When the abstraction reaction SnCl<sub>2</sub> + CH<sub>3</sub> → SnCl + CH<sub>3</sub>Cl in the gas phase is calculated with r2SCAN-D4//ωB97X-D3(BJ) (remark: the same calculation in ωB97M-V missed its lab check on activation energies; the saddle lies below the separated products), the 298 K activation enthalpy for the doublet channel measured from the separated-reactant asymptote is 49.3 kJ mol⁻¹.

We ran r2SCAN-D4//ωB97X-D3(BJ) on the bimolecular gas-phase exchange MoO<sub>2</sub>Cl<sub>2</sub> + GeH<sub>4</sub> → MoH(O)<sub>2</sub>Cl + GeH<sub>3</sub>Cl (remark: not checked against measurements) and found that its enthalpy of the singlet transition state relative to the separated reactants at 298 K is 120.2 kJ mol⁻¹.

We ran PBE0-D3(BJ)//ωB97X-D3(BJ) on the gas-phase ligand exchange Ti(CH3)Cl3 + SiH2Cl2 → TiHCl3 + SiHCl2CH3 (remark: not checked against measurements) and found that its enthalpy of the singlet transition state relative to the separated reactants at 298 K is 88.1 kJ mol⁻¹.

We ran ωB97M-V//ωB97X-D3(BJ) on the homogeneous gas-phase protolytic reaction between GeCl<sub>2</sub>I<sub>2</sub> and HI producing GeClI<sub>3</sub> and HCl (remark: this method missed its lab check on activation energies) and found that its enthalpy of the singlet transition state relative to the separated reactants at 298 K is 138.8 kJ mol⁻¹.

We ran PBE0-D3(BJ)//ωB97X-D3(BJ) on the gas-phase oxidative addition Ir(hfac)(CO)2 + Si2H6 → Ir(SiH3)2(hfac)(CO)2 (hfac: hexafluoroacetylacetonate) (remark: the same calculation in ωB97M-V missed its lab check on activation energies) and found that its enthalpy of the singlet transition state relative to the separated reactants at 298 K is 68.4 kJ mol⁻¹.

We ran ωB97M-V//ωB97X-D3(BJ) on the exchange reaction PtCl2(CO)2(g) + Al(C2H5)3(g) → Pt(C2H5)Cl(CO)2(g) + Al(C2H5)2Cl(g) (remark: not checked against measurements) and found that its enthalpy of the singlet transition state relative to the separated reactants at 298 K is -10.8 kJ mol⁻¹.

We ran r2SCAN-D4//ωB97X-D3(BJ) on the gas-phase reaction W(OH)3Cl3 + H2O → W(OH)4Cl2 + HCl (remark: the same calculation in ωB97M-V missed its lab check on activation energies; a lower saddle may exist) and found that its enthalpy of the singlet transition state relative to the separated reactants at 298 K is 38.6 kJ mol⁻¹.

When the vapor-phase conversion of VCl<sub>4</sub> to V(N(CH<sub>3</sub>)<sub>2</sub>)Cl<sub>3</sub> by protonolysis with HN(CH<sub>3</sub>)<sub>2</sub> (byproduct HCl) is calculated with PW6B95-D3(BJ)//ωB97X-D3(BJ) (remark: the same calculation in ωB97M-V missed its lab check on activation energies), the 298 K activation enthalpy for the doublet channel measured from the separated-reactant asymptote is 25.4 kJ mol⁻¹.